Simulation summary

Cr7IrNb8O32 [P-1, No. 2] by r2SCAN+U → G-modulus 105 GPa, Young's modulus of elasticity 265 GPa
KLiCu2Si4O12 [C2/m, No. 12] by r2SCAN+U → Wulff-averaged surface energy 0.53 J/m^2, Wulff area ratio A_{hkl}/A_total for the dominant form 71 %, flatness of the Wulff construction 4.28
CaIr2O6 [P-31m], neutral O vacancy, O-rich by r²SCAN → ΔEf 3.00 eV
Sr8AuSn7O24 [P-1, No. 2] by r2SCANh → density 6.66 g/cm³, energy above the lowest-energy combination of other phases 49 meV atom⁻¹
BaLa9Al2N8 [P4mm, No. 99] by PBEsol → E_f -1.16 eV per atom
Tm2O2(CN2) [P-3m1, No. 164], (10-11)-oriented surface by band alignment in G0W0 (on r2SCAN's bands) (remark: 4f levels left out) → IP (G0W0, most stable surface) 7.41 eV, EA (G0W0, most stable surface) 1.31 eV
Ti3H [R3m] by r²SCAN → net spin moment 0.00 μ_B/atom
Cu13Se2S5 [P21, No. 4], element: Cu, temperature: 600, vacancies: 0 by PET-MAD corrected by r2SCAN, by classical dynamics → log Cu tracer diffusivity (or upper bound) in the defect-free crystal at 600 K -5.08 log₁₀ of cm²/s, activation energy of copper self-diffusion in the defect-free crystal from molecular dynamics with a DFT-corrected interatomic potential 0.20 eV
ScZr3C4 [I4/mmm, No. 139] by r²SCAN → density 5.86 g/cm³, energy above the lowest-energy combination of other phases 52 meV atom⁻¹, E_coh 7.29 eV per atom, N(EF) 0.28 per eV per atom
Y3CuSiSe7 [P63, No. 173] by r²SCAN → E_f -1.53 eV per atom
BiCu2O4 [I41/a, No. 88] by PBEsol → volume 11.5 Å³/atom
ThCoNiH2 [P63/mmc, No. 194] by r²SCAN → volume 11.7 Å³/atom
Rh2TiTe6 [P-31m, No. 162] by r2SCAN+D4 → volume 26.1 Å³/atom
magnesium germanide [Pnma, No. 62] by r²SCAN → net spin moment 0.00 μ_B/atom
Sb3AsI12Br8Cl24 [P-1] by r²SCAN → high-frequency dielectric constant ε∞ (r2SCAN) 4.28
Ba3Y2Zr2Si16N28 [Pm, No. 6] by r²SCAN → calculated band gap 2.98 eV
Ca4Ga7AlO16 [Pm, No. 6] by r²SCAN → hydrogenic donor binding energy 30.77 meV, orbit radius of a donor electron in the hydrogenic model 16.7 Å, static permittivity εs in the screened Coulomb potential of a point charge 13.9
NaSbSe2 (130) [C2/c, No. 15] by r2SCAN+rVV10 → surface energy γ 0.36 J/m^2
TlInUS3 [Cmcm, No. 63] by r2SCAN+rVV10 → E_f -1.04 eV per atom
Ac5Sc2Nb3Te5 [I4/mmm, No. 139] by r2SCAN+rVV10 → E_f -1.11 eV per atom
K6Mo2O9 [Fm-3m, No. 225] by r²SCAN → G-modulus 12 GPa, Young's modulus of elasticity 32 GPa
La3GeTe2 [P-3m1, No. 164] by r2SCAN+D4 → density 6.22 g/cm³, energy above the lowest-energy combination of other phases 40 meV atom⁻¹, N(EF) 0.30 per eV per atom
Mg11Al2O2(NH)2(CN2)9Cl2 (0001) [P-3m1, No. 164] by r2SCAN+rVV10 (remark: the crystal distorts in a learned potential) → semilocal ionization energy 1.32 eV, semilocal electron affinity χ = E_vac − EC 0.88 eV
arsenic(V) oxide [C2/c, No. 15] by DD-RSH-CAM with spin-orbit coupling → calculated band gap 5.77 eV
Bi2SeS2 [Pnma, No. 62] by vdW-DF-cx → density 7.35 g/cm³, energy above the lowest-energy combination of other phases 6 meV atom⁻¹
P2O3 [P21] by HSE06+D3 → calculated band gap 1.83 eV
KCa2W2ReO12 [C2/c, No. 15] by r²SCAN → net spin moment 0.00 μ_B/atom
NaSiSe2 (100) [P-1, No. 2] by r2SCAN+rVV10 (remark: may be polar) → surface energy γ 0.34 J/m^2
GaCrSiO5 [Pnma, No. 62] by HSE06, on the structure from r2SCAN, of the electrons alone, at long wavelengths → n 1.822, Δn 0.086
CaThPd6B [R3m, No. 160] by r²SCAN → density 10.20 g/cm³, E_coh 5.06 eV per atom, N(EF) 0.32 per eV per atom
Y2CoOs3Si4 [P42/nnm, No. 134], neutral cobalt vacancy (V_Co), Co-rich by r²SCAN → ΔEf 1.76 eV
cesium dititanate (110) [C2/m, No. 12] by r2SCAN+U+rVV10 → surface energy γ 0.57 J/m^2